Calculated properties

When the gas-phase dissociative electron attachment e⁻ + GeH2(OH)2 → GeH(OH)2⁻ + H is calculated with r2SCAN-D4//ωB97X-D3(BJ) (remark: not checked against measurements), the thermochemical onset at 0 K is 1.54 eV.